Formula; Space group; Method; Result
InSn2Sb; R3m; hybrid DFT (HSE06); volume 28.9 Å³/atom
Y3CdC; Pm-3m; MACE-MPA-0 (machine-learned potential); "shear modulus (Hill average) 42.68 GPa; Young's modulus (Hill average) 107.0 GPa; elastic constant C11 128.9 GPa; elastic constant C12 44.08 GPa; elastic constant C44 42.88 GPa; Poisson's ratio (Hill average) 0.254"